Simulation summary

We ran r2SCAN+rVV10 on a tetragonal P4mm PbZr0.5Ti0.5O3(001) ferroelectric capacitor with Ag(001) electrodes under short-circuit boundary conditions (16 cation planes thick, ending in (Zr,Ti)O2 below and PbO above, ordered alloy, fcc Ag strained to fit the film, single domain, polarized toward the top interface, planes counted from the interface that the polarization points away from) (remark: not checked against measurements) and found that its mean cation Bader charge in cation plane 13 is 2.46 e, its mean cation Bader charge in cation plane 14 is 1.40 e, its mean cation Bader charge in cation plane 15 is 2.45 e and its mean cation Bader charge in cation plane 16 is 0.99 e.
When a Gd substitutional on Ta (Gd_Ta) in Aurivillius-phase SrBi2Ta2O9 (Cmc21) is calculated with HSE06 hybrid DFT, the distance from the Gd atom to its nearest neighbour, O (charge 0) is 2.17 Å, the displacement of the Gd atom from the lattice site (charge 0) is 0.32 Å, the distance from the Gd atom to its nearest neighbour, O (charge -2) is 2.16 Å and the displacement of the Gd atom from the lattice site (charge -2) is 0.16 Å.
When scandium-doped HfO2 in the polar Pca2_1 phase, Sc on 6.25% of cation sites with compensating V_O on 1.56% of O sites (uniform switching through the tetragonal structure, (001) film, ε_biax = -1%, one quasirandom Hf30Sc2O63 cell) is calculated with DFT-LDA (remark: not checked against measurements), the switching barrier is 60.0 meV per formula unit, the energy of the reversed state relative to the start, with the dopants left in place is 5.5 meV per formula unit and the spontaneous polarization (half the charge switched along c) is 55.4 μC/cm².
When the Rh interstitial defect in hydrogenated amorphous silicon nitride with excess Si (SiN:H, 13 at.% H) (lowest-energy site per supercell, averaged over supercells) is calculated with DD-PBE0 on r2SCAN geometries (remark: not checked against measurements; the glass is a bond-switching model), the transition level above valence band (+1/0) is 1.66 eV and the transition level above valence band (0/-1) is 1.80 eV.